formula	system	functional	remark	Hf 4f7/2 chemical shift referenced to the substrate's own Hf 4f7/2 line [eV]
bare monoclinic HfO2(-111)	surface Hf atom (bonded to 6 O, and to N of the adsorbate; 1.2 Å below the adsorbate-free surface's top heavy atom) beside reacted SiMe2(NMe2)2 (split into C4H12NSi (on Hf and O) and C2H6N (on Hf)), coverage 0.76 per nm²	PBEsol ΔSCF on r²SCAN+rVV10 geometries	its lab check passed, but had no case like this; other products may be lower; less sure for a transition metal in a compound	-0.53